Crystal  Space group  Case  measured  Method  Result
rock-salt ScN  #225  -  density = 4.21 g/cm³ (cubic, theoretical (fully dense) density), cohesive energy = 6.7 eV per atom (rock-salt)  DFT (r2SCAN)  ρ_calc 4.30 g/cm³; energy above the lowest-energy combination of other phases -280 meV per atom; E_coh 6.59 eV atom⁻¹
Lu24Cu7VO48  P1  -  -  r2SCAN+U  ρ_calc 9.26 g/cm³; energy above the lowest-energy combination of other phases 73 meV per atom
Hf3Te4  P63/m  -  -  r2SCAN+rVV10  ρ_calc 8.61 g/cm³; energy above the lowest-energy combination of other phases 13 meV per atom; E_coh 5.18 eV atom⁻¹; density of states at the Fermi level 0.31 per eV per atom
ScMoO4  #2  -  -  DFT (r2SCAN)  ρ_calc 4.95 g/cm³; energy above the lowest-energy combination of other phases 51 meV per atom; E_coh 6.31 eV atom⁻¹
RuPt7  Fm-3m  -  -  DFT (LDA)  ρ_calc 20.92 g/cm³; energy above the lowest-energy combination of other phases 45 meV per atom; density of states at the Fermi level 1.70 per eV per atom
TiV2N  #139  -  -  DFT (r2SCAN)  ρ_calc 5.78 g/cm³; energy above the lowest-energy combination of other phases -5 meV per atom; E_coh 5.72 eV atom⁻¹; density of states at the Fermi level 0.62 per eV per atom
LaRh4Bi12  #204  -  -  r2SCAN+rVV10  ρ_calc 11.00 g/cm³; energy above the lowest-energy combination of other phases 34 meV per atom; E_coh 3.70 eV atom⁻¹; density of states at the Fermi level 0.56 per eV per atom
CdZr3N4  #139  -  -  DFT (r2SCAN)  ρ_calc 7.42 g/cm³; energy above the lowest-energy combination of other phases 221 meV per atom; E_coh 6.02 eV atom⁻¹; density of states at the Fermi level 0.26 per eV per atom
Bi3Ta12NbO36  #1  -  -  DFT (r2SCAN)  ρ_calc 8.66 g/cm³; energy above the lowest-energy combination of other phases 65 meV per atom; E_coh 6.86 eV atom⁻¹
WIr31  Pm-3m  no spin  -  DFT (r2SCAN)  ρ_calc 22.38 g/cm³; E_coh 7.18 eV atom⁻¹; density of states at the Fermi level 0.919 per eV per atom
Sr7Mn4GeSb4O24  P1  -  -  DFT (r2SCAN)  ρ_calc 5.89 g/cm³; energy above the lowest-energy combination of other phases 64 meV per atom; E_coh 5.03 eV atom⁻¹
Mn2CoB2  #65  -  -  DFT (r2SCAN)  ρ_calc 6.89 g/cm³; energy above the lowest-energy combination of other phases 39 meV per atom; E_coh 5.09 eV atom⁻¹; density of states at the Fermi level 0.34 per eV per atom
V5InC2  #71  -  -  DFT (r2SCAN)  ρ_calc 6.80 g/cm³; energy above the lowest-energy combination of other phases 113 meV per atom; E_coh 5.46 eV atom⁻¹; density of states at the Fermi level 0.51 per eV per atom
ScTaGe  #129  -  -  DFT (r2SCAN)  ρ_calc 8.72 g/cm³; energy above the lowest-energy combination of other phases -8 meV per atom; E_coh 5.96 eV atom⁻¹; density of states at the Fermi level 0.45 per eV per atom
NaLaOsH6  #216  -  -  DFT (r2SCAN)  ρ_calc 6.05 g/cm³; energy above the lowest-energy combination of other phases -113 meV per atom; E_coh 3.61 eV atom⁻¹
WRu3Si2  #11  -  -  DFT (r2SCAN)  ρ_calc 11.07 g/cm³; energy above the lowest-energy combination of other phases 127 meV per atom; E_coh 6.37 eV atom⁻¹; density of states at the Fermi level 0.46 per eV per atom
CrZr8Ge7O32  I-4  -  -  hybrid DFT (HSE06)  ρ_calc 6.00 g/cm³; energy above the lowest-energy combination of other phases 13 meV per atom
CoO2  #12  -  -  r2SCAN+U  ρ_calc 4.81 g/cm³; energy above the lowest-energy combination of other phases 159 meV per atom
LiGaGe  P63mc  -  density = 4.84 g/cm³ (hexagonal, from lattice constants)  r2SCAN+rVV10  ρ_calc 4.90 g/cm³; energy above the lowest-energy combination of other phases 6 meV per atom; E_coh 3.22 eV atom⁻¹; density of states at the Fermi level 0.01 per eV per atom
ScInTe2  #166  -  -  DFT (r2SCAN)  ρ_calc 5.59 g/cm³; energy above the lowest-energy combination of other phases 24 meV per atom; E_coh 3.73 eV atom⁻¹; density of states at the Fermi level 0.10 per eV per atom
Rb2AgIn7  #99  -  -  DFT (r2SCAN)  ρ_calc 5.97 g/cm³; energy above the lowest-energy combination of other phases 33 meV per atom; E_coh 2.30 eV atom⁻¹; density of states at the Fermi level 0.45 per eV per atom
CsAu4Bi12  Im-3  -  -  r2SCAN+rVV10  ρ_calc 10.81 g/cm³; energy above the lowest-energy combination of other phases 6 meV per atom; E_coh 2.81 eV atom⁻¹; density of states at the Fermi level 0.39 per eV per atom
PdTeSe  #156  -  -  r2SCAN+rVV10  ρ_calc 7.88 g/cm³; energy above the lowest-energy combination of other phases -4 meV per atom; E_coh 3.56 eV atom⁻¹; density of states at the Fermi level 0.43 per eV per atom
Ba2Mg(AsO4)2  #14  -  -  DFT (r2SCAN)  ρ_calc 4.66 g/cm³; energy above the lowest-energy combination of other phases 20 meV per atom; E_coh 5.05 eV atom⁻¹
TiIr7N16  #1  -  -  DFT (r2SCAN)  ρ_calc 12.16 g/cm³; energy above the lowest-energy combination of other phases 358 meV per atom; E_coh 5.27 eV atom⁻¹; density of states at the Fermi level 0.17 per eV per atom
Zr5Sb3N  #193  -  -  DFT (r2SCAN)  ρ_calc 7.82 g/cm³; energy above the lowest-energy combination of other phases 30 meV per atom; E_coh 5.58 eV atom⁻¹; density of states at the Fermi level 0.64 per eV per atom
CaYIn6  #123  -  -  DFT (r2SCAN)  ρ_calc 6.79 g/cm³; energy above the lowest-energy combination of other phases 20 meV per atom; E_coh 3.04 eV atom⁻¹; density of states at the Fermi level 0.49 per eV per atom
ScTcGe2  #71  -  -  DFT (r2SCAN)  ρ_calc 7.22 g/cm³; energy above the lowest-energy combination of other phases -8 meV per atom; E_coh 5.12 eV atom⁻¹; density of states at the Fermi level 0.33 per eV per atom
KNa2BN2  I4/mmm  -  -  DFT (r2SCAN)  ρ_calc 2.26 g/cm³; energy above the lowest-energy combination of other phases -36 meV per atom; E_coh 3.78 eV atom⁻¹
Sb3TeSe2  #164  -  -  r2SCAN+D4  ρ_calc 6.06 g/cm³; energy above the lowest-energy combination of other phases 13 meV per atom; density of states at the Fermi level 0.02 per eV per atom
3R-NbSe2  -  -  NbSe2 (P63/mmc): density = 6.3 g/cm³  rev-vdW-DF2  ρ_calc 6.36 g/cm³; energy above the lowest-energy combination of other phases 5 meV per atom; density of states at the Fermi level 0.96 per eV per atom
CuIn5Te8  #5  -  -  DFT (r2SCAN)  ρ_calc 5.63 g/cm³; energy above the lowest-energy combination of other phases -7 meV per atom; E_coh 2.87 eV atom⁻¹